Calculated properties

Formula  Symmetry  System  Method  Remark  Result
Hf2Sn2PtSe10  Cm, #8  nanosheet, layer number N = 1  r2SCAN+rVV10  -  mean distance to the nearest neighbour 2.614 Å; height between the outermost atoms 3.250 Å; lattice constant a 3.774 Å; lattice constant b 32.18 Å
Ba2BiI  R-3m  -  DFT-PBEsol  -  elastic Debye temperature 135.8 K
ZnSnPSb  Cc, #9  -  rMS-RPBEl  -  formation energy -0.07 eV/atom
Ti4C  R-3m, #166  (10-11)-oriented surface, 10.3 Å thick  vdW-DF-cx  -  density of states within about 0.2 eV of the Fermi level 1.105 states/eV per atom
HfTi2VO8  Immm, #71  (001)-oriented surface, 9.9 Å thick  DFT-HSE06  -  largest spin moment on one atom 0.855 μB
MnNiSe2  P-3m1  neutral Se-on-Ni antisite, 36-atom cell  DFT-r2SCAN  -  density of states within about 0.4 eV of the Fermi level 0.597 states/eV per atom; spin polarisation near the Fermi level -31.11 %; net spin moment of the cell 56.51 μB; largest spin moment on one atom 4.529 μB
CrIr5  Cmmm  (010) surface, 11.4 Å film  DFT-HSE06  -  net magnetic moment 0.22 μB/atom
NbW4  C2/m  -  PET-OMat-S (machine-learned potential)  without LO-TO splitting  highest zone-center phonon frequency 240 cm-1
Mg3SnSe4  I-42m, #121  -  DFT-PBEsol  doubtful  mean electron effective mass 0.57 m_e
InAlS2Se  Cmc21, #36  nanosheet, 2 monolayers  PET-OMAD-S+D3(BJ) (machine-learned potential)  -  cleavage energy 0.48 J/m2
MgLa2RhO6  P21/c  (010) surface, 8.4 Å film  DFT-HSE06  -  calculated band gap 1.51 eV
Te2As2S  R-3m, #166  -  HSE12s  -  mean electron effective mass 0.11 m_e
Y2CoAg  P4/mmm, #123  -  MACE-MPA-0 (machine-learned potential)  -  elastic constant C44 29.36 GPa; Poisson's ratio (Hill average) 0.308; longitudinal speed of sound in a polycrystal 4.094 km/s; transverse speed of sound in a polycrystal 2.158 km/s; elastic Debye temperature 257.2 K
Fe4Co  Fmmm, #69  (010)-oriented surface, 7.9 Å thick  DFT-r2SCAN  doubtful: two programs disagree under PBEsol  density of states within about 0.2 eV of the Fermi level 0.731 states/eV per atom; spin polarisation near the Fermi level -61.88 %
Sr2Ir5Ge4  Fmmm  neutral Ir vacancy (site 2 of 3), 33-atom cell  DFT-r2SCAN  -  mean outward shift of the defect site's first shell of neighbours -0.010 Å; largest shift of a host atom 0.127 Å
Sr2PdAg3Ga4  P-4m2, #115  -  PBEsol+DMFT  -  calculated band gap 0.00 eV
Hf2VS4Te2  -  chlorine substitutional on sulfur (Cl_S) (next to 1 Hf and 2 V) in a sheet, on 1 of 12 sublattice sites  DFT-r2SCAN  -  lattice constant a 3.580 Å; lattice constant b 19.42 Å; height between the outermost atoms 3.737 Å; mean distance from the doped site to its 3 nearest neighbours 2.646 Å; change in area per atom 0.702 %
HfAu2Al  P63/mmc, #194  (10-10)-oriented surface, 3.8 Å thick  DFT-r2SCAN  -  work function 4.10 eV
YTi2Ni9  R-3m  -  N12  -  calculated band gap 0.00 eV
WSn3S4Se4  R3m, #160  -  DFT-PBEsol  -  density of states within about 0.4 eV of the Fermi level 0.434 states/eV per atom
Sr5InGa5  P-6m2, #187  neutral helium interstitial (He_i), 33-atom host supercell  DFT-r2SCAN  -  density of states within about 0.4 eV of the Fermi level 0.479 states/eV per atom
In5P4As  R-3m  (11-20) surface, 3.9 Å film  DFT-r2SCAN  -  work function 4.63 eV
RhPdAs  P4/nmm, #129  (100)-oriented surface, 3.9 Å thick  r2SCAN+D3(BJ)-ATM  -  surface energy 1.50 J/m2
LaCu2GaGe  P4/nmm  -  DFT-r2SCAN  -  density of states within about 0.2 eV of the Fermi level 0.400 states/eV per atom
Ni2Ge  P-62m  neutral Ge vacancy (site 1 of 2), 27-atom cell  DFT (LDA)  -  density of states within about 0.4 eV of the Fermi level 0.744 states/eV per atom
L10 VIr  -  (101)-oriented surface, 13.1 Å thick  DFT (LDA)  doubtful: it includes the strain energy of another functional's geometry  surface energy 2.94 J/m2
beta-LiAlH4  -  (001)-oriented surface, 10.4 Å thick  DFT-PBEsol  -  ionization energy 6.37 eV
FeTeO3F  P21/c, #14  (001)-oriented surface, 6.2 Å thick  PBEsol+DMFT  not the ground state  largest lasting moment of a d shell in the paramagnet 4.701 μB; largest instantaneous moment of a d shell 4.729 μB
CuGeP2  I-42d, #122  -  DFT-HSE06  -  density of states within about 0.2 eV of the Fermi level 0.434 states/eV per atom
La2Y2AlGa3  P-4m2, #115  -  DFT-PBEsol  -  formation energy -0.54 eV/atom
Pb3SSeTe  C2/m, #12  (100)-oriented surface, 13.0 Å thick  DFT-HSE06  -  calculated band gap 1.14 eV
NbS  P3m1, #156  silver substitutional on niobium (Ag_Nb), on 1 of 18 sublattice sites  HSEsol  -  density of states within about 0.4 eV of the Fermi level 0.439 states/eV per atom